Computed values

| compound | space group | system | method | mean NN distance [Å] | average distance from the Ti site to its first coordination shell [Å] |
|---|---|---|---|---|---|
| Ti₂P₃I₃ | Pm | at the lattice parameters of Hf₂P₃I₃ | r2SCAN+D3(BJ) | 2.537 | 2.469 |